Simulation summary

Ni2GaBi in Pmn21, (100) surface, 4.0 Å film; DFT-LDA (remark: doubtful: it includes the strain energy of another functional's geometry); surface energy: 1.4 J/m2
(101̄0)-oriented V₂N₃ surface in P3̄m1, #164, 9.6 Å film; r²SCAN (remark: doubtful: it includes the strain energy of another functional's geometry); surface energy: 2.2 J/m2